DFT results

Compound, Case, Method, Remark, Initial-state O 1s binding-energy shift (relative to its element's mean in the defect-free film) [eV], Initial-state O 1s binding-energy shift (relative to the same atom without the defect) [eV]
amorphous InGaZnO4 (cooled at 270 K/ps), "O atom (bonded to 2 In, 1 Ga and 1 Zn; 2.79 Å from the defect) at an O vacancy holding two H (charge +2; as one H on metal and a hydroxyl; the missing O was bonded to 2 In and 2 Zn; nearest metals Zn at 1.7 Å, Zn at 1.9 Å, In at 2.9 Å, In at 3.4 Å and Ga at 3.5 Å)", r2SCAN, "not checked against measurements; a learned potential made the glass; includes a lasting rearrangement of the glass; without the cell's charged background, about 0.2 eV higher per unit of positive charge; with the core hole its sign may differ", 0.16, 0.09